DFT results

the gas-phase dissociative electron attachment e⁻ + SnF3I → SnF2I + F⁻
functional: B2GP-PLYP-D3(BJ)//ωB97X-D3(BJ)
remark: not checked against measurements
thermochemical threshold at 0 K: 1.12 eV